Calculated properties

When Sc3WN5 (space group I-4m2) is calculated with r2SCAN, the volume is 12.5 Å³ per atom.